HCl adsorbed on bare 4H-SiC(11-20), coverage 0.93 per nm², intact; rev-vdW-DF2//r²SCAN+rVV10 (remark: the same calculation in r2SCAN+rVV10 missed its lab check; at best metastable, as a reacted form is lower in r2SCAN+rVV10); energy of adsorption, negative when adsorption is favorable -0.45 eV